First-principles data

* monoclinic HfO2 in P21/c, Pd on Hf's site, charge -3, spin 1/2, about C1 symmetry, nucleus: Hf with 7 O at 2.05 to 2.32 Å, 2.91 Å from the atom with the most spin: DD-PBE0 on HSE06 geometries net spin on the atom (in its Voronoi cell) -0.004 electrons